Calculated properties

When interstitial S in Zr2TiC2 (space group C2/m) is calculated with r²SCAN, the change of the cell's net moment with one S atom added is 0.00 μB.
We ran r²SCAN on sulfur in an interstitial position in Sc3RhO (space group Cmcm) and found that its change of the cell's net moment with one S atom added is 0.00 μB.
We ran r²SCAN on sulfur in an interstitial position in Sc4HfN5 (space group Immm) and found that its change of the cell's net moment with one S atom added is 0.00 μB.
We ran r²SCAN on sulfur in an interstitial position in MgZr3O (space group Cmcm) and found that its change of the cell's net moment with one S atom added is 0.00 μB.
When interstitial S in Zr4MoC5 (space group R-3m) is calculated with r²SCAN, the change of the cell's net moment with one S atom added is 0.00 μB.
When sulfur in an interstitial position in Ge2AsTe6 (space group C2/c) is calculated with r2SCAN+rVV10, the change of the cell's net moment with one S atom added is 0.00 μB.
We ran r²SCAN on interstitial S in Ti4TaN4 (space group I4/m) and found that its change of the cell's net moment with one S atom added is 0.00 μB.
When sulfur in an interstitial position in Zr5O2N5 (space group C2/m) is calculated with r²SCAN, the change of the cell's net moment with one S atom added is 0.00 μB.
We ran r²SCAN on sulfur in an interstitial position in Mn3CoSi4 (space group R3) and found that its change of the cell's net moment with one S atom added is -2.56 μB.
When sulfur in an interstitial position in ZrNbC2 (space group R-3m) is calculated with r²SCAN, the change of the cell's net moment with one S atom added is 0.00 μB.
We ran r²SCAN on interstitial S in Ti3Ga2N (space group P4132) and found that its change of the cell's net moment with one S atom added is 0.00 μB.
When sulfur in an interstitial position in CaNiVO(PO4)2 (space group Pnma) is calculated with r2SCAN+U, the change of the cell's net moment with one S atom added is 0.00 μB.